Formula & Space group & Method & Remark & Result \\
\hline
MgMnRu2C & P4/mmm & DFT (r2SCAN) & - & volume-normalized absorption cross section of a small nanosphere in water (400–700 nm) 14 μm²/μm³; volume-normalized absorption cross section of a small nanosphere in water (700–1350 nm) 5.3 μm²/μm³ \\
Sr2PoBr2 & P-3m1 & r²SCAN shifted to the HSE06 gap with spin–orbit coupling & - & theoretical absorption edge offset above Eg 0.17 eV; lowest photon energy with direct absorption coefficient α_dir ≥ 10 μm⁻¹ 3.35 eV; direct contribution to the absorption coefficient at 589 nm 0.00 per μm; ideal solar conversion efficiency of a 0.5 micron thick PV cell without phonon-assisted absorption 7.0 % \\
Ba2Pt3InSn4 & P-4m2 & DFT (r2SCAN) & - & energy width ΔE of the hyperbolic window 0.00 eV; interband ε2 averaged over 800–2500 nm 29 \\
NbIr3Al2 & P4/mmm & DFT (r2SCAN) & - & absolute value of the nuclear quadrupole coupling constant of aluminum 0.560 MHz; highest ν_NQR(Al) 0.168 MHz \\
Sr2Pt4ZnSn3 & P-4m2 & DFT (r2SCAN) & - & theoretical Eg 0.00 eV \\
NiAgZn6 & P4/mmm & DFT (r2SCAN) & - & theoretical Eg 0.00 eV \\
BaCe2CuSe5 & I4/mcm & hybrid DFT (HSE06) & HSE06 closes the semilocal gap, though in our runs on magnetic salts it nearly always widened so narrow a gap, so its electrons may have settled in another state & largest absolute integrated magnetization in any Ce atomic sphere 0.94 μ_B \\
K3PaGe2Te6 & C2/m & r²SCAN+rVV10 & - & hole effective mass along the a axis 0.76 mₑ; m*h,b 0.76 mₑ \\
NaAg2YF6 & C2/m & DFT (r2SCAN) & - & E_f -2.79 eV/atom \\
FeRh3Ga2 & P-3m1 & DFT (r2SCAN) & - & unscreened free-carrier plasma energy ħω_p 3.98 eV; unscreened plasma energy (minimum over polarisation directions) 3.74 eV; energy of the lowest-lying plasmon 19.15 eV; absorptance averaged over the solar spectrum in the opaque limit 48 %; visible transmittance T_vis at a film thickness of 10 nm 19 %; energy width ΔE of the hyperbolic window 0.00 eV \\
BiUTiO6 & P-31c & r²SCAN+U & - & valence-band hole effective mass within the ab plane 35 mₑ; mh* (∥ c) 38 mₑ \\
silver bismuth sulfide (AgBiS2) & C2/c & r²SCAN shifted to the HSE06 gap with spin–orbit coupling & - & index of refraction along a at a wavelength of 589 nm 4.23; b-axis refractive index at 589 nm 4.31; refractive index at 589 nm normal to the ab plane 4.82 \\